{"compound": "CuBr, doped with 10^15 cm⁻³ Li, grown at 200 °C with anion share 0.8", "method": "VASP (PBEsol with hybrid band edges)", "remark": "a lower limit", "log10 of the solubility limit in cm⁻³": 21.50}
{"compound": "crystal of ZnTe with lithium doping of 10^16.3 per cm³, thermally annealed at 450 °C following 1000 °C growth at anion share 0.7 under hydrogen at 10^0 bar", "method": "HSE (33% exact exchange) defect and phase energies in mass action", "log10 of the solubility limit in cm⁻³": 20.46, "dopant supersaturation [eV]": -1.20}
{"compound": "GaAs alloyed with 40% GaP, co-doped with 10^18 cm⁻³ Be and 10^18 cm⁻³ N and grown at 600 °C with an anion share of 0.7", "method": "VASP (PBEsol)", "remark": "an upper limit", "log10 of the solubility limit in cm⁻³": 10.00}
{"compound": "GaSe grown at 900 °C (anion share 1) with P at a doping level of 10^18.35 cm⁻³", "method": "HSE06 defect and phase energies in mass-action equilibrium", "log10 of the solubility limit in cm⁻³": 17.64, "dopant supersaturation [eV]": 0.260}
{"compound": "CuGaSe2 doped with magnesium (10^19 atoms/cm³) and chlorine (10^18.8 atoms/cm³) at a growth temperature of 400 °C, an anion share of 0.4 and a copper share of 0.1", "method": "VASP (PBEsol)", "remark": "an upper limit", "log10 of the solubility limit in cm⁻³": 10.00}
{"compound": "CuInSe2:Li ([Li] = 10^18 cm⁻³, growth temperature 600 °C, anion share 1, Cu share 0.7)", "method": "VASP (PBEsol)", "remark": "a lower limit", "log10 of the solubility limit in cm⁻³": 21.50}
{"compound": "GaAs doped to 10^20.4 atoms/cm³ with zinc and to 10^15 atoms/cm³ with oxygen (grown at 475 °C, anion share 0.9)", "method": "VASP (PBEsol with hybrid band edges)", "remark": "an upper limit", "log10 of the solubility limit in cm⁻³": 10.00}
{"compound": "Ge, doped with 10^20.4 cm⁻³ Ga, grown at 900 °C", "method": "HSE (25% exact exchange in Si, 33% in Ge) defect energies with mass action", "log10 of the solubility limit in cm⁻³": 20.72}